Simulation summary

Within DFT (PBEsol), a neutral Mn-on-La antisite in LaMnGe (P4/nmm) (24-atom cell) is found to have a density of electronic states g(E) within roughly 0.4 eV on either side of the Fermi level of 0.949 states/eV per atom, a spin polarisation near the Fermi level of -36.71 %, a M_tot per cell of 18.21 Bohr magnetons and a maximum atom-resolved spin moment of 3.370 Bohr magnetons.

Li substituting for Pd (site 3 of 7) in Pd13Cu3 (Amm2) (1 in 26) was studied in r2SCAN meta-GGA, where its substitution energy E_sub equals -1.01 eV.

rhombohedral TlYbS2 (R-3m, rhombohedral) was studied in DFT (PBEsol), where its density of electronic states g(E) within roughly 0.4 eV on either side of the Fermi level equals 0.496 states/eV per atom.

Within DFT (PBEsol), a rhombohedral SnGe8C(11-20) slab (R3m, rhombohedral) (film 3.9 angstroms in thickness) is found to have a surface energy σ of 0.59 J m-2.

tetragonal ZrTiZnGa (I-4m2, tetragonal) was studied in LAK, where its density of electronic states g(E) within roughly 0.4 eV on either side of the Fermi level equals 0.696 states/eV per atom.

Within HSE06 hybrid DFT, a substitutional Hf impurity at the Y site in hexagonal Mg3Y3CuSi2 (P-62m, hexagonal) (1 out of 9) is found to have a density of electronic states g(E) within roughly 0.4 eV on either side of the Fermi level of 0.318 states/eV per atom.

Within DFT (PBEsol), a tetragonal Mg4ZrAg5(110) slab (P4/mmm, tetragonal) (film 9.0 angstroms in thickness) is found to have an electron work function of 4.00 eV.

Within DFT (PBEsol), a tetragonal Co2AlSi(110) slab (P4/mmm, tetragonal) (film 15.2 angstroms in thickness) is found to have an electron work function of 4.96 eV.

A neutral vacancy on the Pd sublattice (next to 8 Pd and 4 Ta) in monoclinic TaPd7 (C2/m, monoclinic) (32-atom supercell, Pd-rich conditions) was studied in HSE06 hybrid DFT (remark: doubtful: it includes the strain energy of another functional's geometry), where its ΔEf equals 1.87 eV.

Sc4Rh8Zn2InGe (C2/m) was studied in r²SCAN+SOC, where its density of electronic states g(E) within roughly 0.4 eV on either side of the Fermi level equals 0.245 states/eV per atom.

a tetragonal YRu2GeSi(100) slab (I4mm, tetragonal) (film 4.2 angstroms in thickness) was studied in DFT-LDA, where its density of electronic states g(E) within roughly 0.2 eV on either side of the Fermi level equals 0.931 states/eV per atom.

Within r2SCAN meta-GGA, cubic Ta3Mo13 (Pm-3m, cubic) is found to have a volume of 16.0 Å3/atom.

Within r2SCAN meta-GGA, tetragonal CoPtNi2Al4 (I4/mmm, tetragonal) is found to have a density of electronic states g(E) within roughly 0.4 eV on either side of the Fermi level of 0.346 states/eV per atom, a spin polarisation near the Fermi level of -6.42 % and a maximum atom-resolved spin moment of 1.293 Bohr magnetons.

Within r²SCAN+SOC, tetragonal La2AgBi (P4/mmm, tetragonal) is found to have a density of electronic states g(E) within roughly 0.4 eV on either side of the Fermi level of 0.850 states/eV per atom.

an orthorhombic Pt5AgZn6(010) slab (Cmmm, orthorhombic) (film 6.0 angstroms in thickness) was studied in r2SCAN meta-GGA, where its surface energy σ equals 1.62 J m-2.

Within PET-OMat-S (machine-learned potential), a cubic TaFe(110) slab (Pm-3m, cubic) (film 8.6 angstroms in thickness) is found to have a surface energy σ of 2.24 J m-2.

IrRu3Cu2 (P-3m1) was studied in HSE06 hybrid DFT, where its calculated E_gap equals 0.00 eV.

monoclinic YScTa2O8 (P2, monoclinic) was studied in evGW@r²SCAN, where its E_onset (α = 10 μm⁻¹) equals 7.156 eV, its reflectance at 589 nm equals 11.02 %, its refractive index at a wavelength of 589 nm equals 1.994, its imaginary refractive index (589 nm) equals 0.000, its refractive index at a wavelength of 193 nm equals 2.456 and its imaginary refractive index (193 nm) equals 0.000.

Within r2SCAN meta-GGA, Nb substituting for Zr in ZrPd6In (P4/mmm) (1 in 4) is found to have a substitution energy E_sub of 1.48 eV.

Within rVV10+SOC, orthorhombic Zr3ZnP (Cmcm, orthorhombic) is found to have a density of electronic states g(E) within roughly 0.4 eV on either side of the Fermi level of 0.850 states/eV per atom.

Within HSE06 hybrid DFT, a rhombohedral Mg2LaZn2Sn2(11-20) slab (R-3m, rhombohedral) (film 9.4 angstroms in thickness) is found to have a density of electronic states g(E) within roughly 0.2 eV on either side of the Fermi level of 0.316 states/eV per atom.

A substitutional Mn impurity at the Ni site in tetragonal LaSc2Ni (P4/mmm, tetragonal) (1 out of 8) was studied in r²SCAN+rVV10, where its density of electronic states g(E) within roughly 0.4 eV on either side of the Fermi level equals 1.052 states/eV per atom.

Al substituting for Ge in SrPt4Ge12 (Im-3) (1 in 24) was studied in DFT (PBEsol), where its density of electronic states g(E) within roughly 0.4 eV on either side of the Fermi level equals 0.472 states/eV per atom.

Ag substituting for Mg in MgCuIn4 (I4/mcm) (1 in 4) was studied in HSE06 hybrid DFT (remark: doubtful), where its density of electronic states g(E) within roughly 0.4 eV on either side of the Fermi level equals 0.289 states/eV per atom.